Ta$_{3}$VMn$_{4}$Co$_{8}$ (No. 221) was studied in DFT (PBEsol), where its formation energy referenced to the Fm$\bar{3}$m phases of TaMnCo$_{2}$ and VMnCo$_{2}$ equals 2.248 meV/atom, its Hill-averaged Poisson ratio equals 0.317, its polycrystalline longitudinal elastic wave velocity v$_{l}$ equals 5.612 km s⁻¹, its transverse wave speed c$_{T}$ in a polycrystalline solid equals 2.906 km s⁻¹ and its Debye temperature from elastic constants equals 419.0 K. Within MACE-MPA-0 (machine-learned potential), TaVMn$_{2}$Co$_{4}$ (No. 123) is found to have a formation energy referenced to the Fm$\bar{3}$m phases of TaMnCo$_{2}$ and VMnCo$_{2}$ of 10.85 meV/atom.